Simulation summary

We ran HSE06 ΔSCF on r2SCAN+rVV10 geometries on a C atom (bonded to 3 H and N; one of 2 alike) of intact adsorbed AlH3(NEtMe2) on SiO2(101) (α-cristobalite, single SiOH: 4.9 nm⁻²) (coverage 0.61 per nm²) (remark: its lab check passed, but had no case like this) and found that its C 1s core-electron binding energy (CEBE) from the adsorbate-free substrate's vacuum level on a scale anchored to one measured line is 291.69 eV.
When a C atom (bonded to 3 H and Hf) of intact adsorbed Hf(MeCp)2Me(OMe) on (-111)-oriented monoclinic HfO2 after surface hydroxylation (2.3 × 10¹⁴ terminal and 2.3 × 10¹⁴ bridging OH groups/cm²) (coverage 0.76 per nm²) is calculated with HSE06 ΔSCF on r2SCAN+rVV10 geometries (remark: its lab check passed, but had no case like this), the C 1s core-electron binding energy (CEBE) from the adsorbate-free substrate's vacuum level on a scale anchored to one measured line is 287.70 eV.
We ran RPBE ΔSCF on r2SCAN+rVV10 geometries on a C atom (in C4H10NSi; bonded to 2 H and C, and to 2 Ru of the surface) of reacted SiH3(NEt2) (split into C4H10NSi (on Ru) and 3 × H (on Ru)) on bare Ru(0001) surface (coverage 0.99 per nm²) (remark: its lab check passed, but had no case like this; other products may be lower) and found that its C 1s core-electron binding energy (CEBE) from EF on a scale anchored to one measured line is 284.05 eV.
We ran RPBE ΔSCF on r2SCAN+rVV10 geometries on a C atom (bonded to 3 H and N) of gaseous methyl isocyanide (CNMe) (isolated molecule) and found that its C 1s ionization potential (IP, relative to vacuum, aligned to one experimental line) is 293.28 eV and its C 1s binding energy shift relative to C bonded to 4 H in gas-phase CH4 is 2.44 eV.
We ran r2SCAN ΔSCF on r2SCAN+rVV10 geometries on a C atom (bonded to O and Ru) of intact adsorbed tricarbonyl(1,3-cyclohexadiene)ruthenium on Mo(110)-(2×1) with 0.5 ML of O in threefold hollow sites (coverage 0.89 per nm²) (remark: its lab check passed, but had no case like this; at best metastable, as a reacted form is lower) and found that its C 1s core-electron binding energy (CEBE) from EF on a scale anchored to one measured line is 286.47 eV.
When a C atom (in C8H13Pt; bonded to H and 2 C, and to Ir of the surface; one of 2 alike) of the adsorbed product of the step Pt(MeCp)Me3 → Pt(MeCp)Me2* + Me* on bare Ir(111) surface (coverage 0.98 per nm²) is calculated with r2SCAN ΔSCF on r2SCAN+rVV10 geometries (remark: its lab check passed, but had no case like this; the product may have lower forms), the C 1s core-electron binding energy (CEBE) from EF on a scale anchored to one measured line is 283.64 eV.
When a C atom (in C9H17N2Zr; bonded to H, 2 C and Zr; one of 5 alike) of reacted ZrCp(NMe2)3 (split into C9H17N2Zr (on O and Zn) and C2H6N (on Ga)) on bare amorphous InGaZnO4 (coverage 0.86 per nm²) is calculated with r2SCAN ΔSCF on r2SCAN+rVV10 geometries (remark: its lab check passed, but had no case like this; one small patch, and a learned potential made the glass; other products may be lower), the C 1s core-electron binding energy (CEBE) from the adsorbate-free substrate's vacuum level on a scale anchored to one measured line is 291.23 eV.
When a C atom (bonded to 2 H and 2 C; one of 2 alike) of intact adsorbed Ru(EtCp)2 on bare alpha-Al2O3 (0001) (coverage 0.73 per nm²) is calculated with HSE06 ΔSCF on r2SCAN+rVV10 geometries (remark: its lab check passed, but had no case like this), the C 1s core-electron binding energy (CEBE) from the adsorbate-free substrate's vacuum level on a scale anchored to one measured line is 290.44 eV.
We ran RPBE ΔSCF on r2SCAN+rVV10 geometries on a C atom (bonded to 2 H and 2 C; one of 4 alike) of intact adsorbed HexSH on clean TiN(100) (coverage 0.86 per nm²) (remark: its lab check passed, but had no case like this; the hole is probably overscreened in this small cell) and found that its C 1s core-electron binding energy (CEBE) from EF on a scale anchored to one measured line is 286.26 eV.
We ran RPBE ΔSCF on r2SCAN+rVV10 geometries on a C atom (bonded to 2 H, C and Al; one of 2 alike) of intact adsorbed AlEt3 on bare NiSi(010), in the setting Pnma, whose b is the shortest axis (coverage 0.89 per nm²) (remark: its lab check passed, but had no case like this; the thin slab distorts; the surface is metastable, as it has a lower form; at best metastable, as a reacted form is lower) and found that its C 1s core-electron binding energy (CEBE) from EF on a scale anchored to one measured line is 283.13 eV.
When a C atom (in C6H18HfN3; bonded to 3 H and N; one of 6 alike) of the adsorbed product of the step O-H* + Hf(NMe2)4 → O-Hf(NMe2)3* + HNMe2 on hydroxylated wurtzite ZnO(0001), with 5.6 bridging OH per nm² (coverage 0.92 per nm²) is calculated with HSE06 ΔSCF on r2SCAN+rVV10 geometries (remark: its lab check passed, but had no case like this; the slab has an unscreened polarization field; the slab's own field lowers the top's lines by roughly 0.2 eV against the substrate's; the product may have lower forms), the C 1s core-electron binding energy (CEBE) from the adsorbate-free substrate's vacuum level on a scale anchored to one measured line is 289.04 eV.
We ran PBEsol ΔSCF on r2SCAN+rVV10 geometries on a C atom (bonded to 3 H and C) of intact adsorbed MeCHO on amorphous Si3N4 with 4.3 NH2 and 4.3 NH per nm² (coverage 0.86 per nm²) (remark: its lab check passed, but had no case like this; one small patch, and a learned potential made the glass; the surface is metastable, as it has a lower form; at best metastable, as a reacted form is lower) and found that its C 1s core-electron binding energy (CEBE) from the adsorbate-free substrate's vacuum level on a scale anchored to one measured line is 289.18 eV.
When a C atom (bonded to H, 2 C and Mg; one of 4 alike) of intact adsorbed MgCp2 on pristine p(2×2)-reconstructed Si(100) with buckled dimers (coverage 0.85 per nm²) is calculated with PBEsol ΔSCF on r2SCAN+rVV10 geometries (remark: its lab check passed, but had no case like this; partly dissociated, with a bond stretched by over 18%; less sure, as electrons probably drifted into a level that the hole pulls down), the C 1s core-electron binding energy (CEBE) from the adsorbate-free substrate's vacuum level on a scale anchored to one measured line is 289.78 eV.
We ran PBEsol ΔSCF on r2SCAN+rVV10 geometries on a C atom (in C2H5; bonded to 3 H and C; one of 2 alike) of reacted AlEt3 (split into C2H5Al (on Co and Si) and 2 × C2H5 (on Si)) on clean Si-Co-Si trilayer-terminated CoSi2(111) (coverage 0.91 per nm²) (remark: its lab check passed, but had no case like this; other products may be lower) and found that its C 1s core-electron binding energy (CEBE) from EF on a scale anchored to one measured line is 284.20 eV.